## HfO6Pb2Zr (space group Fm-3m)
HSE06@PBE results
calculated E_gap: 3.5 eV